Calculated properties

r2SCAN meta-GGA predicts that Mg3HgSe4 (Pmm2) (in the Cd3HgSe4 lattice) (remark: doubtful) has a hole mass (harmonic mean over directions) of 0.776 m_e.

r2SCAN meta-GGA gives MoSbF6 (R-3) a calculated band gap of 2.2 eV.

r2SCAN meta-GGA gives Sc5HfAg4 (P4/mmm) an elastic constant C33 of 115.3 GPa, an elastic constant C44 of 50.92 GPa, a Poisson's ratio (Hill average) of 0.309, a longitudinal speed of sound in a polycrystal of 4.500 km/s, a transverse speed of sound in a polycrystal of 2.364 km/s and an elastic Debye temperature of 287.2 K.

DFT-LDA predicts that InAl4P2As3 (I-4m2) has a formation energy of -0.5 eV/atom.

SCAN gives Na3ScCl6 (R3) (remark: doubtful: it includes the strain energy of another functional's geometry) a formation energy of -2.2 eV/atom.

DFT (PBEsol) predicts that V3Co (Pm-3n) (ε_[110] = +2%, uniaxial) has an energy relative to the unstrained cell of 4.152 meV/atom and a uniaxial stress, positive in tension of 5.467 GPa.

HSE06+D3 gives La4SiGeBr4 (P2/m) (+2.4% shear deformation between [100] and [010]) a calculated smallest direct gap of 0.673 eV, an energy relative to the unstrained cell of 1.536 meV/atom and a shear stress of 0.601 GPa.

HSE12 gives MgV2O5 (Cmcm) a largest spin moment on one atom of 1.039 μB.

r2SCAN meta-GGA predicts that RbNa2Ag3P2 (R-3m) has an elastic constant C33 of 58.98 GPa, an elastic constant C44 of 21.28 GPa, a Poisson's ratio (Hill average) of 0.296, a longitudinal speed of sound in a polycrystal of 3.522 km/s, a transverse speed of sound in a polycrystal of 1.895 km/s and an elastic Debye temperature of 218.9 K.

HSE06 hybrid DFT gives GaAl2N2As (P3m1) (+1.5% equibiaxial strain in (10-10)) a calculated band gap of 0.0 eV.

r2SCAN+SOC predicts that Ru4Rh2NiAl7 (C2/m) (at 12 GPa) has a calculated band gap of 0.0 eV.

rVV10 predicts that C10H4N2S2 (P-1) (-1% equibiaxial strain in (010)) has a hole mass (harmonic mean over directions) of 1.751 m_e, an energy relative to the unstrained cell of 0.169 meV/atom and a mean in-plane stress, positive in tension of -0.223 GPa.

DFT-LDA gives Fe3AlGe2 (P6/mmm) a density of states within about 0.2 eV of the Fermi level of 0.602 states/eV per atom, a spin polarisation near the Fermi level of -57.91 % and a largest spin moment on one atom of 1.437 μB.

TPSS gives MoAu2 (P6/mmm) (remark: doubtful: it includes the strain energy of another functional's geometry) a formation energy of 0.3 eV/atom.

HSE06 hybrid DFT gives W3CrO12 (Cm) (+3% equibiaxial strain in (001)) a calculated smallest direct gap of 2.714 eV.

PET-MAD-S 1.6 (machine-learned potential) predicts that K2Au2ZrTe4 (C2) has a highest zone-centre vibration of the computed cell of 241.1 cm⁻¹ and an energy relative to the C222 order with 100% unlike pairs of 91.25 meV/atom.

SevenNet-l3i5 (machine-learned potential) predicts that BaSrCa2As2O (I4mm) has a volume of 26 Å³/atom.

PBEsol+D3 predicts that C28H14Cl2N4 (P-1) (+2.25% equibiaxial strain in (001)) (remark: doubtful: the gap is so narrow that the bands may be crossed or inverted) has a calculated smallest direct gap of 0.145 eV.

HSE06 hybrid DFT predicts that Y3PdNiCuSi3 (P-6) (-2.4% equibiaxial strain in (0001)) has a density of states within about 0.2 eV of the Fermi level of 0.242 states/eV per atom, an energy relative to the unstrained cell of 10.07 meV/atom and a mean in-plane stress, positive in tension of -4.015 GPa.

HSE06 hybrid DFT predicts that MgIr2Ga2 (P4/mbm) has a density of states within about 0.2 eV of the Fermi level of 0.195 states/eV per atom.

DFT (PBEsol) gives Sr2As2O2Se3 (C2/m) a formation energy of -1.5 eV/atom.

PBEsol+DMFT predicts that FeCo3Ge (Cmcm) has a largest lasting moment of a d shell in the paramagnet of 2.518 μB and a largest instantaneous moment of a d shell of 2.731 μB.

HLE17 predicts that 2H-ScCuO2 (P63/mmc) (ε_[0001] = -0.75%, uniaxial) has an electron effective mass of 1.52 m_e.

MACE-MPA-0 (machine-learned potential) gives NpH3 (P-3m1) (+1.2% biaxial strain in the (0001) plane) (remark: doubtful) a volume of 10 Å³/atom.